{"formula": "TlSbO2", "sg": "Pbcm", "xc": "HSE06", "calculated band gap [eV]": 3.02}